Calculated properties

Ni2Al3 (space group #164), Y diffusing by the vacancy mechanism, substitutional on the Ni site, paired with V_Ni; r2SCAN meta-GGA (remark: in the lowest pair an atom of Al has filled the Ni vacancy and left its own site empty); magnetic moment of Y (in the lowest state) 0 μB; relaxation volume (in the lowest state) 13.9 Å³; shortest Y-Al distance (in the lowest state) 2.89 Å; shortest Y-Ni distance (in the lowest state) 2.97 Å